Calculated properties

HSE06 hybrid DFT run on wurtzite AlN, S–Li defect pair (S_N–Li_Al), charge +2, spin 3/2, about C3v symmetry, nucleus: S with 3 Al at 2.27 Å and 1 Li at 2.30 Å, part of the defect, 2.98 Å from the atom with the most spin (remark: the ground state is unsure; the isotropic part lacks core polarization) finished: isotropic ³³S hyperfine coupling a = 25.4 MHz, axial ³³S hyperfine coupling b (A∥ = a + 2b) = 2.94 MHz
DFT-LDA run on P42/nmc tetragonal Hf0.5Zr0.5O2 containing 3.12% gallium and 3.12% phosphorus on the metal sites, zero stress, one Hf15Zr15GaPO64 special quasirandom structure (SQS) (remark: not checked against measurements) finished: shortest edge of the pseudocubic cell = 5.011 Å, middle edge of the pseudocubic cell = 5.020 Å, longest edge of the pseudocubic cell = 5.098 Å
DFT (PBEsol) run on zinc blende GaP [F-43m, #216], interstitial B (B_i) diffusion, path: the lowest for long-range travel, charge -1 (remark: not checked against measurements) finished: migration barrier = 1.03 eV
r2SCAN+rVV10 + SOC run on Ti_ad on free-standing ML 2H-WSe2 at 4% tensile biaxial strain (remark: a shallow level, mostly set by the cell's size; depends on the cell's size; the same atoms are lower as another defect; such values missed their lab check) finished: transition level above valence band (+1/0) = 0.58 eV, transition level below conduction band (+1/0) = 0.38 eV, transition level relative to the vacuum level (+1/0) = -4.68 eV
CCSD(T)//ωB97X-D3(BJ) run on gas-phase dissociative ionization e⁻ + BH(tBu)2 → BH(tBu)⁺ (rearranged) + tBu + 2 e⁻ (remark: not checked against measurements) finished: thermochemical threshold energy at 0 K = 10.02 eV
HSE06 on r2SCAN geometries run on non-crystalline In–Ga–Zn oxide with [In]:[Ga]:[Zn] = 1:4:1, O atom (bonded to 2 In and 2 Ga; 2.92 Å from the defect) at interstitial H (charge -1; as H on metal; nearest metals In at 1.9 Å, Ga at 1.9 Å, Zn at 2.6 Å, Ga at 2.8 Å and Zn at 3.1 Å) (remark: such values missed their lab check; a learned potential made the glass; usually not the lowest form at this charge; includes a lasting rearrangement of the glass) finished: quadrupole coupling C_Q of ¹⁷O = -3.19 MHz
r2SCAN meta-GGA run on baddeleyite (ZrO2), F–Ti defect pair (F_i–Ti_Zr), in the q = -1 charge state finished: Bader charge of Zr (one atom 3.8 Å from the defect's centre) = 2.68 e, Bader charge of O (one atom 4.4 Å from the defect's centre) = -1.36 e, Bader charge of O (one atom 4.7 Å from the defect's centre) = -1.35 e
binary-encounter-Bethe (BEB) theory on G0W0 levels//ωB97X-D3(BJ) run on gaseous SrF, name: strontium monofluoride (remark: not checked against measurements) finished: electron-impact ionization rate coefficient (Maxwellian electrons, kT = 2 eV) = 3.2e-15 m³/s, electron-impact ionization rate coefficient (Maxwellian electrons, kT = 3 eV) = 1.1e-14 m³/s, electron-impact ionization rate coefficient (Maxwellian electrons, kT = 5 eV) = 3.1e-14 m³/s, electron-impact ionization rate coefficient (Maxwellian electrons, kT = 10 eV) = 8.2e-14 m³/s
r2SCAN meta-GGA run on amorphous Ga2O3, Ga atom (bonded to 4 O; 3.27 Å from the defect) at an O vacancy holding one H (charge +1; as H on metal; the missing O was bonded to 3 Ga; nearest metals Ga at 1.6 Å, Ga at 2.8 Å, Ga at 3.0 Å, Ga at 3.1 Å and Ga at 3.3 Å) (remark: such values missed their lab check; a learned potential made the glass) finished: quadrupole coupling C_Q of ⁷¹Ga = 13.1 MHz, field-gradient asymmetry η = 0.56
r2SCAN-D4//ωB97X-D3(BJ) run on gas-phase dissociative ionization e⁻ + TeH(NMe2) → TeH + NMe2⁺ (rearranged) + 2 e⁻ (remark: not checked against measurements) finished: thermochemical threshold energy at 0 K = 7.43 eV
LDA on PBEsol geometries run on orthorhombic Co2Si [Pnma, #62], Co lattice sites left vacant at random, defect site fraction 3.1/100 overall, 5% on Co sites, spin-polarized with FM initial guess (remark: any ferromagnetism of this host is weak, and may not be real) finished: mean size of an atom's magnetic moment = 0.05 μB, largest size of an atom's magnetic moment = 0.27 μB
HSE06-D3(BJ)//r2SCAN+rVV10 with a CCSD(T) cluster correction run on Si(111), with one H on each top Si atom, etch step (*Si)3Si(CH3) + H2O(g) → (*Si)2Si(CH3)(OH) + *SiH (H2O breaking the Si-Si back bond), 1.15 nm² cell (remark: r2SCAN+rVV10 missed its lab check on barriers) finished: activation barrier (from the adsorbed state) = 2.31 eV, transition-state energy (relative to the separated reactants) = 2.21 eV, reverse barrier = 1.89 eV
optB88-vdW//rev-vdW-DF2 run on reaction 2 Ru(Me-amd)2(CO)2(g) + 3/2 Si2H6(g) → Ru2Si3(s) + 4 CH3NCCH2(g) + 4 HCN(g) + 4 CO(g) + 21/2 H2(g), Me-amd: N,N'-dimethylacetamidinate (remark: this method missed its lab check, putting depositions too far uphill) finished: electronic reaction energy = 14.35 eV, reaction free energy with each gas at 1 bar (200 °C) = -0.46 eV, reaction free energy with each gas at 1 bar (300 °C) = -3.05 eV, reaction free energy with each gas at 1 bar (400 °C) = -5.66 eV
HSE06 on r2SCAN geometries run on α-Ga2O3 (R-3c) with Nb on 3.12% of the Ga sites (1.3×10²¹ cm⁻³), periodic array of neutral dopants, at the undoped r2SCAN lattice, no spin-orbit coupling (remark: not checked against measurements) finished: calculated mean energy of the majority-spin impurity band in the gap (above the valence band edge) = 4.21 eV, calculated bottom of the majority-spin impurity band in the gap (above the valence band edge) = 4.20 eV, calculated top of the majority-spin impurity band in the gap (above the valence band edge) = 4.22 eV, filling of the majority-spin impurity band in the gap = 100 %, share on Nb of the majority-spin impurity band in the gap = 80 %, share on Nb's neighbors of the majority-spin impurity band in the gap = 11 %
HSE06 hybrid DFT run on 4H-SiC, Au on the Si site, 4H phase, S = 3/2 center at the Si h site, net charge 0 e, local symmetry close to C_3v finished: net spin on all the Au atoms = 0.61 electrons, net spin on all the C atoms = 2.13 electrons, net spin on all the Si atoms = 0.25 electrons
CCSD(T)//ωB97X-D3(BJ) run on gas-phase dissociative ionization e⁻ + Ti(NH2)3(NMe2) → Ti(NH2)3 + NMe2⁺ (rearranged) + 2 e⁻ (remark: not checked against measurements) finished: thermochemical threshold energy at 0 K = 9.20 eV
HSE06 hybrid DFT run on sinoite (Si2N2O), Al–Al defect pair (Al_Si–Al_Si), charge 0, spin 1, about C1 symmetry, nucleus: Si with 1 O at 1.61 Å and 3 N at 1.70 to 1.76 Å, 4.35 Å from the atom with the most spin (remark: the isotropic part lacks core polarization) finished: isotropic ²⁹Si hyperfine coupling a = 12.4 MHz, axial ²⁹Si hyperfine coupling b (A∥ = a + 2b) = -0.13 MHz
LC-ωPBE-D3(BJ)/SMD//B3LYP-D4 run on aqueous InCl2(H2O)-NHIn(OH)2(H2O) + HF reaction (In–N cleavage, InN cluster model), 3 additional explicit water molecules, 1 M etchant, pathway in which the metal first binds the incoming group (remark: this method missed its lab check; the change with temperature is unreliable; the metal has fewer neighbors than in many solids, so may react far more easily than its film; the metal may hold too few waters; ωB97M-V's barriers on metals are below measured ones; forms with a further bridge, which can be much lower, were left out) finished: log10 of the Eyring rate per bond in s⁻¹ (80 °C, 1 mol/L of etchant) = 4.1
HSE06 on r2SCAN geometries run on amorphous In2O3, O atom (bonded to 4 In at 2.11 to 2.43 Å), defect-free, melt-quenched sample 7 (remark: such values missed their lab check; a learned potential made the glass) finished: quadrupole coupling C_Q of ¹⁷O = -2.36 MHz
r2SCAN meta-GGA run on GaAs (space group F-43m) doped with Zr to 1.4×10²¹ cm⁻³ (6.25% substitution of Ga), neutral dopants on a regular lattice, r2SCAN cell of the dopant-free crystal finished: mean linear lattice strain if the cell were freed = 0.652 %, linear lattice strain per dopant density = 4.75 Å³
ωB97X-D3(BJ) run on transition state of the gas-phase silylation Pt(acac)2 + SiHCl3 → Pt(SiCl3)(acac) + Hacac, singlet path, step 2 of 2; Hacac: acetylacetone (enol), acac: acetylacetonate finished: magnitude of the imaginary frequency = 102 cm-1, Pt-H distance (additional bond between the two reactants) = 1.55 Å, Pt-H Mayer bond order (additional bond between the two reactants) = 0.68, total Hirshfeld charge on the first reactant's atoms = 0.04 e
HSE06 on r2SCAN geometries run on amorphous GaZnO_x (Ga/Zn = 2/1), O atom (bonded to 3 Ga; 2.95 Å from the defect) at an O vacancy holding one H (charge -1; as H on metal; the missing O was bonded to 2 Ga and 1 Zn; nearest metals Ga at 1.8 Å, Ga at 1.9 Å, Ga at 3.1 Å, Ga at 3.1 Å and Zn at 3.3 Å) (remark: such values missed their lab check; a learned potential made the glass; metals trap two of the electrons) finished: quadrupole coupling C_Q of ¹⁷O = 4.82 MHz
HSE06 (relaxed in HSE06) + transition-state theory with r2SCAN prefactors run on interstitial hydrogen in amorphous indium gallium tin oxide (In:Ga:Sn = 4:1:1), 155-atom model no. 6 (remark: a learned potential made the glass; the activation energy is too high, to judge by measurements on In-Ga-Zn oxides) finished: activation energy of the defect's diffusivity (charge +1, 100 to 400 °C) = 1.54 eV, log10 of the diffusivity's Arrhenius prefactor in cm²/s (charge +1, 100 to 400 °C) = -0.7
r2SCAN+rVV10 run on shorted capacitor of wurtzite Al0.67Sc0.33N (0001) on Pt(111) and under Ti(0001), 8 cation planes thick, ordered alloy with zigzag chains of the rarer cation, fcc Pt and hcp Ti strained to fit the film, single domain, polarized toward the top interface, planes counted from the interface that the polarization points away from (remark: not checked against measurements; an electrode reconstructed; an interface reacted) finished: density of states at the Fermi level in cation plane 1 = 0.022 per eV per cation, density of states at the Fermi level in cation plane 2 = 0.0042 per eV per cation, density of states at the Fermi level in cation plane 3 = 0.00043 per eV per cation, density of states at the Fermi level in cation plane 4 = 0.00022 per eV per cation, density of states at the Fermi level in cation plane 5 = 0.00052 per eV per cation, density of states at the Fermi level in cation plane 6 = 0.0060 per eV per cation